Computed values

Task: estimate the r²SCAN result for MgTaNbO6 (space group P21212).
Answer: square root of the a-axis mean-square displacement of Mg at 298 K 0.071 Å, root mean square displacement (RMSD) of Mg along the crystallographic b axis at 298 K 0.075 Å, u_rms of Mg along c at 298 K 0.077 Å, square root of the a-axis mean-square displacement of Ta at 298 K 0.055 Å, root mean square displacement (RMSD) of Ta along the crystallographic b axis at 298 K 0.058 Å and u_rms of Ta along c at 298 K 0.058 Å

Task: estimate the r2SCAN+rVV10 result for GaAl2Sb3 (space group #9).
Answer: square root of the a-axis mean-square displacement of Sb at 298 K 0.097 Å, root mean square displacement (RMSD) of Sb along the crystallographic b axis at 298 K 0.097 Å and u_rms of Sb along c at 298 K 0.097 Å

Q: What does r2SCAN+rVV10 give for platinum(IV) sulfate (space group #12)?
A: The square root of the a-axis mean-square displacement of Pt at 298 K is 0.107 Å, the root mean square displacement (RMSD) of Pt along the crystallographic b axis at 298 K is 0.108 Å, the u_rms of Pt along c at 298 K is 0.072 Å, the square root of the a-axis mean-square displacement of S at 298 K is 0.108 Å, the root mean square displacement (RMSD) of S along the crystallographic b axis at 298 K is 0.129 Å and the u_rms of S along c at 298 K is 0.081 Å.

Task: estimate the r²SCAN result for LiSbS2 (space group #15).
Answer: square root of the a-axis mean-square displacement of S at 298 K 0.159 Å, root mean square displacement (RMSD) of S along the crystallographic b axis at 298 K 0.165 Å and u_rms of S along c at 298 K 0.131 Å

Q: What does r2SCAN+U give for AgMnF6 (space group #2)?
A: The square root of the a-axis mean-square displacement of F at 298 K is 0.138 Å, the root mean square displacement (RMSD) of F along the crystallographic b axis at 298 K is 0.143 Å and the u_rms of F along c at 298 K is 0.139 Å.

Task: estimate the r2SCAN+rVV10 result for SrAg2SnSe4 (space group #23).
Answer: square root of the a-axis mean-square displacement of Sn at 298 K 0.105 Å, root mean square displacement (RMSD) of Sn along the crystallographic b axis at 298 K 0.117 Å, u_rms of Sn along c at 298 K 0.111 Å, square root of the a-axis mean-square displacement of Se at 298 K 0.119 Å, root mean square displacement (RMSD) of Se along the crystallographic b axis at 298 K 0.124 Å and u_rms of Se along c at 298 K 0.133 Å

Q: What does r2SCAN+U give for CaBi2MnO6 (space group #146)?
A: The u_rms of Ca along c at 298 K is 0.081 Å, the 298 K rms displacement ⟨u_⊥c²⟩^(1/2) of calcium atoms is 0.083 Å, the u_rms of Bi along c at 298 K is 0.082 Å, the 298 K rms displacement ⟨u_⊥c²⟩^(1/2) of bismuth atoms is 0.093 Å, the u_rms of Mn along c at 298 K is 0.073 Å and the 298 K rms displacement ⟨u_⊥c²⟩^(1/2) of manganese atoms is 0.068 Å.

Q: What does r2SCAN+rVV10 give for Cu2Al2Te3S (space group #5)?
A: The square root of the a-axis mean-square displacement of Te at 298 K is 0.098 Å, the root mean square displacement (RMSD) of Te along the crystallographic b axis at 298 K is 0.097 Å, the u_rms of Te along c at 298 K is 0.095 Å, the square root of the a-axis mean-square displacement of S at 298 K is 0.093 Å, the root mean square displacement (RMSD) of S along the crystallographic b axis at 298 K is 0.097 Å and the u_rms of S along c at 298 K is 0.099 Å.

Task: estimate the r2SCAN+rVV10 result for copper germanium telluride (space group #44).
Answer: square root of the a-axis mean-square displacement of Te at 298 K 0.108 Å, root mean square displacement (RMSD) of Te along the crystallographic b axis at 298 K 0.102 Å and u_rms of Te along c at 298 K 0.104 Å

Task: estimate the r2SCAN+U result for BaCrAsO6 (space group #149).
Answer: u_rms of Ba along c at 298 K 0.078 Å, 298 K rms displacement ⟨u_⊥c²⟩^(1/2) of barium atoms 0.102 Å, u_rms of Cr along c at 298 K 0.086 Å, 298 K rms displacement ⟨u_⊥c²⟩^(1/2) of chromium atoms 0.065 Å, u_rms of As along c at 298 K 0.085 Å and 298 K rms displacement ⟨u_⊥c²⟩^(1/2) of arsenic atoms 0.065 Å

Task: estimate the r2SCAN+rVV10 result for SrSn3S4 (space group #6).
Answer: square root of the a-axis mean-square displacement of S at 298 K 0.115 Å, root mean square displacement (RMSD) of S along the crystallographic b axis at 298 K 0.100 Å and u_rms of S along c at 298 K 0.108 Å

Task: estimate the r2SCAN+rVV10 result for Cu2ZnSnTe3Se (space group #8).
Answer: square root of the a-axis mean-square displacement of Sn at 298 K 0.106 Å, root mean square displacement (RMSD) of Sn along the crystallographic b axis at 298 K 0.105 Å, u_rms of Sn along c at 298 K 0.104 Å, square root of the a-axis mean-square displacement of Te at 298 K 0.108 Å, root mean square displacement (RMSD) of Te along the crystallographic b axis at 298 K 0.105 Å and u_rms of Te along c at 298 K 0.106 Å

Task: estimate the r²SCAN result for Cu2ZnSiSeS3 (space group #8).
Answer: square root of the a-axis mean-square displacement of Si at 298 K 0.081 Å, root mean square displacement (RMSD) of Si along the crystallographic b axis at 298 K 0.082 Å, u_rms of Si along c at 298 K 0.081 Å, square root of the a-axis mean-square displacement of Se at 298 K 0.084 Å, root mean square displacement (RMSD) of Se along the crystallographic b axis at 298 K 0.095 Å and u_rms of Se along c at 298 K 0.091 Å

Q: What does r²SCAN give for CoZr2S4 (space group #8)?
A: The square root of the a-axis mean-square displacement of S at 298 K is 0.080 Å, the root mean square displacement (RMSD) of S along the crystallographic b axis at 298 K is 0.081 Å and the u_rms of S along c at 298 K is 0.080 Å.

Task: estimate the r2SCAN+rVV10 result for Sr2SnS4 (space group #40).
Answer: square root of the a-axis mean-square displacement of Sr at 298 K 0.147 Å, root mean square displacement (RMSD) of Sr along the crystallographic b axis at 298 K 0.126 Å, u_rms of Sr along c at 298 K 0.125 Å, square root of the a-axis mean-square displacement of Sn at 298 K 0.099 Å, root mean square displacement (RMSD) of Sn along the crystallographic b axis at 298 K 0.106 Å and u_rms of Sn along c at 298 K 0.094 Å

Task: estimate the r²SCAN result for double perovskite NaPr2IrO6.
Answer: square root of the a-axis mean-square displacement of Na at 298 K 0.090 Å, root mean square displacement (RMSD) of Na along the crystallographic b axis at 298 K 0.085 Å, u_rms of Na along c at 298 K 0.082 Å, square root of the a-axis mean-square displacement of Pr at 298 K 0.083 Å, root mean square displacement (RMSD) of Pr along the crystallographic b axis at 298 K 0.071 Å and u_rms of Pr along c at 298 K 0.079 Å

Q: What does r²SCAN give for RuSi4P4 (space group #1)?
A: The square root of the a-axis mean-square displacement of Ru at 298 K is 0.052 Å, the root mean square displacement (RMSD) of Ru along the crystallographic b axis at 298 K is 0.054 Å, the u_rms of Ru along c at 298 K is 0.051 Å, the square root of the a-axis mean-square displacement of Si at 298 K is 0.067 Å, the root mean square displacement (RMSD) of Si along the crystallographic b axis at 298 K is 0.066 Å and the u_rms of Si along c at 298 K is 0.067 Å.

Task: estimate the r²SCAN result for lithium potassium sulfate (space group #173).
Answer: u_rms of O along c at 298 K 0.180 Å and 298 K rms displacement ⟨u_⊥c²⟩^(1/2) of oxygen atoms 0.155 Å

Q: What does r²SCAN give for La4Bi2O9 (space group #1)?
A: The square root of the a-axis mean-square displacement of La at 298 K is 0.088 Å, the root mean square displacement (RMSD) of La along the crystallographic b axis at 298 K is 0.084 Å, the u_rms of La along c at 298 K is 0.087 Å, the square root of the a-axis mean-square displacement of Bi at 298 K is 0.099 Å, the root mean square displacement (RMSD) of Bi along the crystallographic b axis at 298 K is 0.093 Å and the u_rms of Bi along c at 298 K is 0.099 Å.

Task: estimate the r2SCAN+rVV10 result for AgCuHgGeSe4 (space group I-4).
Answer: u_rms of Ag along c at 298 K 0.213 Å, 298 K rms displacement ⟨u_⊥c²⟩^(1/2) of silver atoms 0.180 Å, u_rms of Cu along c at 298 K 0.154 Å, 298 K rms displacement ⟨u_⊥c²⟩^(1/2) of copper atoms 0.156 Å, u_rms of Hg along c at 298 K 0.187 Å and 298 K rms displacement ⟨u_⊥c²⟩^(1/2) of mercury atoms 0.175 Å

Q: What does r2SCAN+rVV10 give for AgZnInTe3 (space group #8)?
A: The square root of the a-axis mean-square displacement of In at 298 K is 0.131 Å, the root mean square displacement (RMSD) of In along the crystallographic b axis at 298 K is 0.134 Å, the u_rms of In along c at 298 K is 0.137 Å, the square root of the a-axis mean-square displacement of Te at 298 K is 0.125 Å, the root mean square displacement (RMSD) of Te along the crystallographic b axis at 298 K is 0.134 Å and the u_rms of Te along c at 298 K is 0.129 Å.

Q: What does r2SCAN+rVV10 give for tin diselenide (space group #122)?
A: The u_rms of Sn along c at 298 K is 0.117 Å, the 298 K rms displacement ⟨u_⊥c²⟩^(1/2) of tin atoms is 0.128 Å, the u_rms of Se along c at 298 K is 0.154 Å and the 298 K rms displacement ⟨u_⊥c²⟩^(1/2) of selenium atoms is 0.142 Å.

Task: estimate the r2SCAN+U result for hexagonal potassium hexafluoromanganate(IV).
Answer: u_rms of K along c at 298 K 0.146 Å, 298 K rms displacement ⟨u_⊥c²⟩^(1/2) of potassium atoms 0.135 Å, u_rms of Mn along c at 298 K 0.112 Å, 298 K rms displacement ⟨u_⊥c²⟩^(1/2) of manganese atoms 0.104 Å, u_rms of F along c at 298 K 0.153 Å and 298 K rms displacement ⟨u_⊥c²⟩^(1/2) of fluorine atoms 0.146 Å

Task: estimate the r²SCAN result for thallium molybdate (space group #5).
Answer: square root of the a-axis mean-square displacement of Tl at 298 K 0.186 Å, root mean square displacement (RMSD) of Tl along the crystallographic b axis at 298 K 0.186 Å, u_rms of Tl along c at 298 K 0.177 Å, square root of the a-axis mean-square displacement of Mo at 298 K 0.141 Å, root mean square displacement (RMSD) of Mo along the crystallographic b axis at 298 K 0.146 Å and u_rms of Mo along c at 298 K 0.139 Å

Q: What does r2SCAN+rVV10 give for GaAlS3 (space group #36)?
A: The square root of the a-axis mean-square displacement of S at 298 K is 0.084 Å, the root mean square displacement (RMSD) of S along the crystallographic b axis at 298 K is 0.098 Å and the u_rms of S along c at 298 K is 0.085 Å.

Task: estimate the r2SCAN+U result for CaVF6 (space group #2).
Answer: square root of the a-axis mean-square displacement of F at 298 K 0.172 Å, root mean square displacement (RMSD) of F along the crystallographic b axis at 298 K 0.172 Å and u_rms of F along c at 298 K 0.170 Å

Task: estimate the r2SCAN+rVV10 result for MgAl2TeSe3 (space group #1).
Answer: square root of the a-axis mean-square displacement of Mg at 298 K 0.120 Å, root mean square displacement (RMSD) of Mg along the crystallographic b axis at 298 K 0.116 Å, u_rms of Mg along c at 298 K 0.127 Å, square root of the a-axis mean-square displacement of Al at 298 K 0.109 Å, root mean square displacement (RMSD) of Al along the crystallographic b axis at 298 K 0.110 Å and u_rms of Al along c at 298 K 0.103 Å

Task: estimate the r2SCAN+rVV10 result for NaH6TeO6F (space group R3).
Answer: u_rms of O along c at 298 K 0.112 Å, 298 K rms displacement ⟨u_⊥c²⟩^(1/2) of oxygen atoms 0.115 Å, u_rms of F along c at 298 K 0.132 Å and 298 K rms displacement ⟨u_⊥c²⟩^(1/2) of fluorine atoms 0.115 Å

Task: estimate the r2SCAN+U result for double perovskite La2NiRuO6.
Answer: square root of the a-axis mean-square displacement of La at 298 K 0.077 Å, root mean square displacement (RMSD) of La along the crystallographic b axis at 298 K 0.080 Å, u_rms of La along c at 298 K 0.075 Å, square root of the a-axis mean-square displacement of Ni at 298 K 0.067 Å, root mean square displacement (RMSD) of Ni along the crystallographic b axis at 298 K 0.069 Å and u_rms of Ni along c at 298 K 0.067 Å

Task: estimate the r²SCAN result for wurtz-kesterite Li2ZnSnS4.
Answer: square root of the a-axis mean-square displacement of Li at 298 K 0.146 Å, root mean square displacement (RMSD) of Li along the crystallographic b axis at 298 K 0.143 Å, u_rms of Li along c at 298 K 0.142 Å, square root of the a-axis mean-square displacement of Zn at 298 K 0.116 Å, root mean square displacement (RMSD) of Zn along the crystallographic b axis at 298 K 0.114 Å and u_rms of Zn along c at 298 K 0.119 Å

Task: estimate the r2SCAN+rVV10 result for YInBr6 (space group #5).
Answer: square root of the a-axis mean-square displacement of Br at 298 K 0.164 Å, root mean square displacement (RMSD) of Br along the crystallographic b axis at 298 K 0.162 Å and u_rms of Br along c at 298 K 0.161 Å

Q: What does r²SCAN give for α-sodium metavanadate (space group #15)?
A: The square root of the a-axis mean-square displacement of O at 298 K is 0.130 Å, the root mean square displacement (RMSD) of O along the crystallographic b axis at 298 K is 0.149 Å and the u_rms of O along c at 298 K is 0.126 Å.